DFT results

Within LDA, InSbSeTe₂ (R3m) (at 8 GPa) is found to have a volume of 24.8 Å³/atom.
HfIrCu (Cmcm) was studied in rev-vdW-DF2, where its density of states within about 0.2 eV of the Fermi level equals 0.559 states/eV per atom.
Within WC, BaCuO6I (P-31m) (remark: doubtful: it includes the strain energy of another functional's geometry) is found to have an energy of formation of -0.82 eV/atom.
MoC (P63/mmc) was studied in HSE06, where its volume equals 11.7 Å³/atom.
Within PBEsol, Ca2Au3P (R-3m) (on the lattice of Ca2Rh3P) is found to have a mean distance to the nearest neighbour of 2.591 Å and a mean distance from the Au site to its 12 nearest neighbours of 2.823 Å.
Zr₄SnS₇Se₃ (P3m1) was studied in vdW-DF-cx, where its calculated smallest direct gap equals 1.062 eV.
Cd₅HgS₃TeSe₂ (Cm) (biaxially strained by -2.4% in the (001) plane) was studied in GW (G₀W₀@r2SCAN), where its calculated smallest direct gap equals 1.034 eV.
Within LDA, FeCuGa₂ (P4/mmm) (remark: doubtful: it relaxed to a cell whose proportions differ from the given one's by over 8%) is found to have a volume of 11.9 Å³/atom.
Within PET-OMAD-S (machine-learned potential), Cs₂TlAlCl₆ (P4/mmm) is found to have a volume of 30.6 Å³/atom.
Within M06-SX, Sn₃Cd₃Se₅Te (P3m1) is found to have a calculated smallest direct gap of 0.586 eV.
Rh₃Co₂ (R-3m) was studied in MACE-MPA-0 (machine-learned potential) (remark: without LO-TO splitting), where its top optical phonon equals 243 cm-1.
Ca3NiO4 (R-3c) was studied in PBEsol, where its volume equals 12.8 Å³/atom.
WGe₂ (tungsten digermanide) (P6₂22) was studied in r2SCAN (remark: doubtful: the average over energy may be far from the value at the Fermi level itself, and can even change the other way), where its density of states within about 0.2 eV of the Fermi level equals 0.243 states/eV per atom.
Within MS-PBEl, RaSrBiSbO₆ (F-43m) is found to have a mean electron mass of 0.30 m_e.
Within r2SCAN, NbCu2 (I4/mmm) is found to have an elastic constant C13 of 144.6 GPa, an elastic constant C33 of 210.7 GPa, an elastic constant C44 of 105.9 GPa, a Poisson's ratio (Hill average) of 0.349, a longitudinal speed of sound in a polycrystal of 5.229 km/s and a transverse speed of sound in a polycrystal of 2.521 km/s.
ScHf2Fe9 (R-3m) was studied in PBEsol, where its lattice constant a equals 4.793 Å, its lattice constant c equals 23.35 Å, its density equals 9.702 g/cm³, its mean distance to the nearest neighbour equals 2.469 Å, its shortest distance from Hf to its first shell of neighbours equals 2.748 Å and its longest distance from Hf to its first shell of neighbours equals 3.298 Å.